First-principles data

| crystal | space group | case | theory | cubic anharmonicity of the forces at classical thermal amplitudes as a percentage of the harmonic term | percentage of the inverse lifetime of heat-carrying phonons due to four-phonon collisions | Wigner coherence term as a percentage of total κL |
|---|---|---|---|---|---|---|
| Zn4TeSe3 | R3m | at 300 K | r²SCAN+rVV10 | 22 | 18 | 2 |